Calculated properties

Compound & Symmetry & Method & Atomic volume [Å3/atom] \\
\hline
In$_{3}$B$_{2}$SbAs$_{4}$ & Imm2, #44 & r2SCAN meta-GGA & 23 \\